Vanadium incorporated on the Zn sublattice in wurtzite zinc monoxide (P6$_{3}$mc) (defect conc. 1E20/cm3, q = +1, 2 unpaired e⁻, excl. free-carrier scattering) was studied in r2SCAN + T-matrix and Boltzmann transport (remark: this method missed its lab check on dopants that give free carriers; the defect's scattering is probably a little low; leaves out scattering by the defect's spin or reorientation), where its in-plane (⊥ c) lattice thermal conductivity at room temperature equals 42.8 W/(m K) and its lattice thermal conductivity along the c axis at room temperature equals 45.5 W/(m K).
Mn incorporated on the Al sublattice in cubic aluminium antimonide (defect conc. 1E20/cm3, q = -1, 5 unpaired e⁻, excl. free-carrier scattering) was studied in r2SCAN + T-matrix and Boltzmann transport (remark: this method missed its lab check on dopants that give free carriers; leaves out scattering by the defect's spin or reorientation), where its lattice thermal conductivity κ$_{L}$ at room temperature in the mass-only approximation for defect scattering equals 54.8 W/(m K).
Within PBEsol (partly with r2SCAN force constants) + T-matrix and Boltzmann transport, As incorporated on the O sublattice in ZnInGaO$_{4}$ (IGZO) (R3m) (1 × 10²⁰ cm⁻³ defects of charge -1 on oxygen sites surrounded by 1 Ga and 3 Zn, ordered structural model, phonon scattering by carriers ignored, mean over crystal directions) (remark: the same calculation in r2SCAN missed its lab check on dopants that give free carriers; the change in the bonds probably reaches beyond the atoms calculated; the real, disordered material conducts heat much less well) is found to have a lattice thermal conductivity κ$_{L}$ at room temperature in the mass-only approximation for defect scattering of 21.2 W/(m K).
A substitutional I impurity in diamond cubic elemental silicon (q = +2, S = 1/2, n$_{def}$ = 1 × 10²⁰ cm⁻³, no scattering by free electrons or holes) was studied in HSE06 (partly with r2SCAN force constants) + T-matrix and Boltzmann transport (remark: the same calculation in r2SCAN missed its lab check on dopants that give free carriers; leaves out scattering by the defect's spin or reorientation; from a small supercell, whose images affect the defect strongly), where its lattice contribution to thermal conductivity at room temperature including boundary scattering with L$_{b}$ = 20 nm equals 12.6 W/(m K), its lattice contribution to thermal conductivity at room temperature including boundary scattering with L$_{b}$ = 100 nm equals 21.8 W/(m K) and its lattice contribution to thermal conductivity at room temperature including boundary scattering with L$_{b}$ = 1000 nm equals 30.1 W/(m K).
W on Ga's site in β-Ga2O3 (C2/m) (octahedral Ga site, charge +2, 1 unpaired electron, no free-carrier scattering, 1e20 defects/cm³, averaged over directions) was studied in PBEsol (partly with r2SCAN force constants) + T-matrix and Boltzmann transport (remark: the same calculation in r2SCAN missed its lab check on dopants that give free carriers; the defect's scattering is probably a little low; leaves out scattering by the defect's spin or reorientation), where its lattice thermal conductivity κ$_{L}$ at room temperature including only the force-constant perturbation of the defect equals 14.8 W/(m K).
The Cl interstitial in zinc-blende boron monophosphide (charge state +1, free-carrier scattering neglected, defect concentration 1 × 10²⁰ cm⁻³) was studied in PBEsol (partly with r2SCAN force constants) + T-matrix and Boltzmann transport (remark: the same calculation in r2SCAN missed its lab check on dopants that give free carriers; from a small supercell, whose images affect the defect strongly), where its phonon thermal conductivity at room temperature including only the defect's force-constant perturbation and not its mass equals 248 W/(m K).
Ga incorporated on the Zn sublattice in zinc-blende ZnSe (F$\bar{4}$3m) (charge state +1, free-carrier scattering neglected, defect concentration 1 × 10²⁰ cm⁻³) was studied in PBEsol (partly with r2SCAN force constants) + T-matrix and Boltzmann transport (remark: the same calculation in r2SCAN missed its lab check on dopants that give free carriers; the defect's scattering is probably a little low), where its lattice contribution to thermal conductivity at room temperature including boundary scattering with L$_{b}$ = 20 nm equals 3.65 W/(m K), its lattice contribution to thermal conductivity at room temperature including boundary scattering with L$_{b}$ = 100 nm equals 7.34 W/(m K) and its lattice contribution to thermal conductivity at room temperature including boundary scattering with L$_{b}$ = 1000 nm equals 13.0 W/(m K).
Si incorporated on the N sublattice in wurtzite gallium mononitride (P6$_{3}$mc) (neutral defect, S = 1/2, directionally averaged) was studied in PBEsol (partly with r2SCAN force constants) + T-matrix and Boltzmann transport (remark: the same calculation in r2SCAN missed its lab check; leaves out scattering by the defect's spin or reorientation; the change in the bonds probably reaches beyond the atoms calculated; rough, as it's largely extrapolated to long waves; from a small supercell, whose images affect the defect strongly), where its 300 K lattice thermal conductivity at a defect density of 1E21 cm-3 equals 22.0 W/(m K).
Co incorporated on the B sublattice in BN (boron nitride) (F$\bar{4}$3m) (charge state 0, 2 unpaired spins) was studied in r2SCAN + T-matrix and Boltzmann transport (remark: this method missed its lab check; leaves out scattering by the defect's spin or reorientation; rough, as it's largely extrapolated to long waves; rough, as its electronic state depends on the k-points; the force constants are rough), where its 300 K lattice thermal conductivity at a defect density of 1E21 cm-3 equals 88.2 W/(m K).
Within HSE06 (partly with r2SCAN force constants) + T-matrix and Boltzmann transport, Zr incorporated on the Al sublattice in wurtzite aluminium nitride (q = -1, S = 2/2, n$_{def}$ = 1×10²⁰ cm⁻³, without phonon–carrier scattering, orientational average) (remark: the same calculation in r2SCAN missed its lab check on dopants that give free carriers; the defect's scattering is probably a little low; leaves out scattering by the defect's spin or reorientation; from a small supercell, whose images affect the defect strongly) is found to have a lattice thermal conductivity κ$_{L}$ at room temperature including only the force-constant perturbation of the defect of 154 W/(m K).
Within r2SCAN + T-matrix and Boltzmann transport, the Mg interstitial in rutile tin(IV) oxide (P4$_{2}$/mnm) (q = +2, without phonon-carrier scattering, orientational average) (remark: this method missed its lab check on dopants that give free carriers; the defect's scattering is probably a little low) is found to have a κ$_{lat}$(300 K) at a defect concentration of 1×10¹⁷ cm⁻³ of 47.1 W/(m K), a lattice thermal conductivity (LTC) with 1 × 10^18 defects/cm^3 at room temperature of 46.8 W/(m K), a κ$_{L}$ at room temperature with 1 × 10¹⁹ defects/cm³ of 44.5 W/(m K), a 300 K lattice thermal conductivity at a defect density of 1E20 cm-3 of 32.2 W/(m K) and a 300 K lattice thermal conductivity at a defect density of 1E21 cm-3 of 14.5 W/(m K).
Within r2SCAN + T-matrix and Boltzmann transport, interstitial Mg in zinc-blende InAs (F-43m) (charge +2, no free-carrier scattering, 1e20 defects/cm³) (remark: this method missed its lab check on dopants that give free carriers; the defect's scattering is probably a little low; the host's gap nearly or wholly closes in this functional) is found to have a lattice contribution to thermal conductivity at room temperature including boundary scattering with L$_{b}$ = 20 nm of 2.58 W/(m K), a lattice contribution to thermal conductivity at room temperature including boundary scattering with L$_{b}$ = 100 nm of 5.27 W/(m K) and a lattice contribution to thermal conductivity at room temperature including boundary scattering with L$_{b}$ = 1000 nm of 10.7 W/(m K).
The Ta interstitial in 4H-carborundum (4H phase, 1 × 10^20 cm^-3 of defects with charge +3, ignoring scattering by free carriers, mean over crystal directions) was studied in r2SCAN + T-matrix and Boltzmann transport (remark: this method missed its lab check on dopants that give free carriers; the defect's scattering is probably a little low), where its phonon thermal conductivity at room temperature including only the defect's force-constant perturbation and not its mass equals 207 W/(m K).
Sr on In's site in zinc-blende InP (F-43m) (charge -1, no free-carrier scattering) was studied in r2SCAN + T-matrix and Boltzmann transport (remark: this method missed its lab check on dopants that give free carriers; the defect's scattering is probably a little low), where its κ$_{lat}$(300 K) at a defect concentration of 1×10¹⁷ cm⁻³ equals 63.0 W/(m K), its lattice thermal conductivity (LTC) with 1 × 10^18 defects/cm^3 at room temperature equals 56.1 W/(m K), its κ$_{L}$ at room temperature with 1 × 10¹⁹ defects/cm³ equals 39.2 W/(m K), its 300 K lattice thermal conductivity at a defect density of 1E20 cm-3 equals 20.9 W/(m K) and its 300 K lattice thermal conductivity at a defect density of 1E21 cm-3 equals 8.90 W/(m K).
The Co interstitial in α-aluminum(III) oxide (R$\bar{3}$c) (orientation-averaged, defect charge +1, spin moment 2 μ$_{B}$, neglecting scattering by free electrons and holes) was studied in r2SCAN + T-matrix and Boltzmann transport (remark: this method missed its lab check on dopants that give free carriers; the defect's scattering is probably a little low; leaves out scattering by the defect's spin or reorientation), where its κ$_{lat}$(300 K) at a defect concentration of 1×10¹⁷ cm⁻³ equals 39.5 W/(m K), its lattice thermal conductivity (LTC) with 1 × 10^18 defects/cm^3 at room temperature equals 39.4 W/(m K), its κ$_{L}$ at room temperature with 1 × 10¹⁹ defects/cm³ equals 38.0 W/(m K), its 300 K lattice thermal conductivity at a defect density of 1E20 cm-3 equals 30.1 W/(m K) and its 300 K lattice thermal conductivity at a defect density of 1E21 cm-3 equals 15.6 W/(m K).
Within PBEsol (partly with r2SCAN force constants) + T-matrix and Boltzmann transport, interstitial B in zinc-blende GaAs (F-43m) (charge -1, no free-carrier scattering) (remark: the same calculation in r2SCAN missed its lab check on dopants that give free carriers; the defect's scattering is probably a little low; from a small supercell, whose images affect the defect strongly) is found to have a κ$_{lat}$(300 K) at a defect concentration of 1×10¹⁷ cm⁻³ of 35.8 W/(m K), a lattice thermal conductivity (LTC) with 1 × 10^18 defects/cm^3 at room temperature of 34.5 W/(m K), a κ$_{L}$ at room temperature with 1 × 10¹⁹ defects/cm³ of 26.9 W/(m K), a 300 K lattice thermal conductivity at a defect density of 1E20 cm-3 of 13.2 W/(m K) and a 300 K lattice thermal conductivity at a defect density of 1E21 cm-3 of 4.84 W/(m K).